Computed values

Q: What does DFT (PBEsol) give for TiSiO4 (I-4m2)?
A: The ΔH_mix relative to TiO₂ (I41/amd) and SiO₂ (I41/amd) is 37.86 meV/atom.

Task: estimate the rigid-ion Morse (force field) result for orthorhombic Ti₃SiO₈ (C222, orthorhombic).
Answer: ΔH_mix relative to TiO₂ (I41/amd) and SiO₂ (I41/amd) 32.92 meV/atom